| Crystal | System | Functional | Result |
|---|---|---|---|
| gaseous ScCl2(OtBu)⁻ | doublet, anion of: (tert-butoxo)dichloroscandium | ωB97X-D3(BJ) | Hirshfeld charge on Sc 0.22 e; Hirshfeld partial charge on each chlorine atom -0.42 e; t-butoxide ligand charge (Hirshfeld) -0.39 e; Hirshfeld spin density on Sc 0.93; Hirshfeld spin on each Cl 0.02; Hirshfeld spin population on the tert-butoxide ligand 0.03 |
| gaseous Sc(OEt)3⁻ | doublet, anion of: triethoxoscandium | ωB97X-D3(BJ) | Hirshfeld charge on Sc 0.14 e; Hirshfeld charge per OEt group -0.38 e; Hirshfeld spin density on Sc 0.94; Hirshfeld spin population on each ethoxo ligand 0.02 |